Compound, Symmetry, Case, Functional, Remark, Result
trigonal AlGaNP, #156, "(10-10) biaxial strain, ε = -3%", DFT-PBEsol, -, strain energy 19.24 meV/atom; average in-plane stress (tensile positive) -6.909 GPa
trigonal Te, P3121, "-2.25% uniaxial strain along [11-20], other dimensions held", DFT-r2SCAN, -, strain energy 1.389 meV/atom; applied uniaxial stress (σ > 0 for tension) -0.550 GPa
Ge2SiN4, I-42d, -0.75% biaxial strain in the (100) plane, DFT-PBEsol, -, strain energy 1.075 meV/atom; average in-plane stress (tensile positive) -2.097 GPa
monoclinic Si2CGe, #8, "(001) biaxial strain, ε = -1.5%", rVV10, doubtful, strain energy 1.778 meV/atom
rhombohedral GaIn4P3As2, #160, "(0001) biaxial strain, ε = +1.2%", DFT-PBEsol, -, strain energy 2.700 meV/atom; average in-plane stress (tensile positive) 1.463 GPa
monoclinic Ge3Si3N8, #6, "(100) biaxial strain, ε = +0.75%", PET-MAD-S 1.6 (machine-learned potential), -, strain energy 1.561 meV/atom; average in-plane stress (tensile positive) 2.949 GPa
monoclinic AlGa5N6, #8, "(001) biaxial strain, ε = -1.6%", PET-OMAD-S (machine-learned potential), -, strain energy 6.275 meV/atom; average in-plane stress (tensile positive) -5.678 GPa
purple plague (AuAl2), Fm-3m, +0.5% uniaxial strain along [111], PET-OMAD-S (machine-learned potential), -, strain energy 0.154 meV/atom; applied uniaxial stress (σ > 0 for tension) 0.583 GPa
orthorhombic MoW2O9, #65, "(010) biaxial strain, ε = -4.5%", DFT-PBEsol, doubtful, strain energy 105.6 meV/atom
trigonal HgCdS2, #156, "(0001) biaxial strain, ε = -0.75%", DFT-PBEsol, -, strain energy 0.971 meV/atom; average in-plane stress (tensile positive) -0.720 GPa
ScAlN2, Cm, "+3% uniaxial strain along [001], other dimensions held", DFT-r2SCAN, -, strain energy 4.779 meV/atom; applied uniaxial stress (σ > 0 for tension) 4.648 GPa
tetragonal Ti2PbSrO6, #121, "(001) biaxial strain, ε = +1%", DFT-PBEsol, -, strain energy 2.120 meV/atom; average in-plane stress (tensile positive) 3.114 GPa
BiF3, Pnma, +1% biaxial strain in the (001) plane, DFT-PBEsol, -, strain energy 0.692 meV/atom; average in-plane stress (tensile positive) 1.350 GPa
WTe2, -, "2D sheet, +1.6% in-plane uniaxial strain perpendicular to the shortest lattice vector", DFT-PBEsol, -, strain energy 2.423 meV/atom; 2D uniaxial stress σ (positive in tension) 1.454 N/m
Al3As2Sb, I-4m2, +1% biaxial strain in the (001) plane, DFT-r2SCAN, -, strain energy 1.631 meV/atom; average in-plane stress (tensile positive) 1.036 GPa
TiCl4, P2/c, -2.4% biaxial strain in the (001) plane, PBE+D3(BJ), -, strain energy 2.855 meV/atom; average in-plane stress (tensile positive) -0.495 GPa